DFT results

compound & symmetry & theory & energy relative to the composition-weighted average of MgSiPAs and MgGePAs in their I212121 forms [meV per atom] \\
\hline
Mg2SiGeP2As2 & C2 & PET-MAD-S 1.6 (machine-learned potential) & -1.409 \\